Calculated properties

Within r2SCAN, wurtzite GaN with 16.7% La on the cation sublattice ((0001) film, equibiaxial strain +2%, one SQS realization (Ga$_{40}$La$_8$N$_{48}$), single polarization domain) (remark: the same calculation in r2SCAN+rVV10 missed its lab check) is found to have a d33,f (clamped film, out-of-plane) of 4.12 pm/V. Within r2SCAN, wurtzite AlN with 33.3% In on the cation sublattice ((0001) film, equibiaxial strain +1%, one SQS realization (Al$_{32}$In$_{16}$N$_{48}$), single polarization domain) (remark: the same calculation in r2SCAN+rVV10 missed its lab check) is found to have a d33,f (clamped film, out-of-plane) of 4.62 pm/V. wurtzite-type AlN containing O at 6.25% of anion sites and charge-balancing cation vacancies at 2.08% of cation sites ((0001) film at 0% biaxial strain, Al47N45O3 cell, single domain) was studied in r2SCAN (remark: the same calculation in r2SCAN+rVV10 missed its lab check), where its d33,f (clamped film, out-of-plane) equals 3.92 pm/V. Within LDA, wurtzite AlN co-doped with Mg (16.7% of cation sites) and Si (16.7% of cation sites) ((0001) film, equibiaxial strain -3%, one SQS realization (Al$_{32}$Mg$_8$Si$_8$N$_{48}$), single polarization domain) (remark: the same calculation in r2SCAN+rVV10 missed its lab check) is found to have a d33,f (clamped film, out-of-plane) of 2.50 pm/V. Within r2SCAN+rVV10, polar orthorhombic HfO$_2$ (space group 29) with cation-site Sc at 6.25% and compensating O vacancies on 1.56% of the O sublattice ((111) thin film under +3% epitaxial strain, equal biaxial, one Hf$_{30}$Sc$_2$O$_{63}$ SQS supercell, single-domain, Cartesian 1 along the longest lattice vector of the polar cell, 3 along +P with fluorite as the zero of polarization) (remark: not checked against measurements; functionals disagree widely) is found to have a d33,f (clamped film, out-of-plane) of 1.66 pm/V. wurtzite AlN co-doped with Mg (16.7% of cation sites) and Hf (16.7% of cation sites) ((0001) film, equibiaxial strain 0%, one SQS realization (Al$_{32}$Mg$_8$Hf$_8$N$_{48}$), single polarization domain) was studied in PBEsol (remark: the same calculation in r2SCAN+rVV10 missed its lab check), where its d33,f (clamped film, out-of-plane) equals 11.73 pm/V. wurtzite AlN co-doped with Ca (16.7% of cation sites) and Zr (16.7% of cation sites) ((0001) film, equibiaxial strain +3%, one SQS realization (Al$_{32}$Ca$_8$Zr$_8$N$_{48}$), single polarization domain) was studied in PBEsol (remark: the same calculation in r2SCAN+rVV10 missed its lab check), where its d33,f (clamped film, out-of-plane) equals 18.90 pm/V. Within r2SCAN, wurtzite ZnO with Mg on 33.3% of the cation sites ((0001) film at +2% biaxial strain, one quasi-random Zn32Mg16O48 cell, single domain) (remark: the same calculation in r2SCAN+rVV10 missed its lab check) is found to have a d33,f (clamped film, out-of-plane) of 12.03 pm/V. wurtzite GaN co-doped with Ca (16.7% of cation sites) and Si (16.7% of cation sites) ((0001) film, equibiaxial strain +2%, one SQS realization (Ga$_{32}$Ca$_8$Si$_8$N$_{48}$), single polarization domain) was studied in LDA (remark: the same calculation in r2SCAN+rVV10 missed its lab check), where its d33,f (clamped film, out-of-plane) equals 4.70 pm/V. polar orthorhombic (Pca21) ZrO$_2$ ((011) thin film under +3% epitaxial strain, equal biaxial, single-domain, Cartesian 1 along the longest lattice vector, 3 along +P with fluorite as the zero of polarization) was studied in r2SCAN (remark: not checked against measurements), where its d33,f (clamped film, out-of-plane) equals -3.77 pm/V. wurtzite GaN with 50% Sc on the cation sublattice ((0001) film, equibiaxial strain -1%, one SQS realization (Ga$_{24}$Sc$_{24}$N$_{48}$), single polarization domain) was studied in LDA (remark: the same calculation in r2SCAN+rVV10 missed its lab check), where its d33,f (clamped film, out-of-plane) equals 15.58 pm/V. Within LDA, wurtzite AlN with Ca on 16.7% of the cation sites and Ti on 16.7% of the cation sites ((0001) film at +1% biaxial strain, one quasi-random Al32Ca8Ti8N48 cell, single domain) (remark: the same calculation in r2SCAN+rVV10 missed its lab check) is found to have a d33,f (clamped film, out-of-plane) of 9.50 pm/V.